First-principles data

Compound	Case	Method	Remark	Result
a free-standing (111) film of 6 cation layers cut from polar orthorhombic (Pca21) ZrO2	polar axis c, 1×2 cell, with 2 × (OH⁻ added on the positive face and H⁺ added on the negative face), doped with 2 Al for Zr and 1 O vacancy per 92 Å² cell, dopants in the outermost cation layer at the polarization's positive face	PBEsol on r²SCAN+rVV10 geometries	not checked against measurements; includes a lasting rearrangement of the host	E_sol (α-Al2O3 and m-ZrO2 references) 0.306 eV per Al
amorphous In-Ga-Zn oxide (In:Ga:Zn = 3:2:1)	O atom (bonded to 2 In and 2 Ga at 1.87 to 2.46 Å), defect-free, quenched sample 3	LAK on r²SCAN geometries	such values missed their lab check; a learned potential made the glass; the sign means little, as η is near 1	oxygen-17 quadrupolar coupling C_Q 3.25 MHz